At the r2SCAN level, Ti on W's site in 2H-WS2 [P63/mmc] (2H polytype, at the measured lattice, charge 0) (remark: such values missed their lab check, which had only other elements) shows an initial-state contribution to the S 2p XPS binding-energy shift from the pristine crystal, averaged over 6 atoms 2.4 Å from the defect centre of -0.61 eV, an initial-state contribution to the W 4f XPS binding-energy shift from the pristine crystal, averaged over 6 atoms 3.2 Å from the defect centre of -0.23 eV, an initial-state S 2p core-level binding energy shift relative to the pristine crystal for an atom 3.9 Å from the defect center of -0.15 eV and an initial-state contribution to the S 2p XPS binding-energy shift from the pristine crystal, averaged over 2 atoms 4.0 Å from the defect centre of -0.15 eV.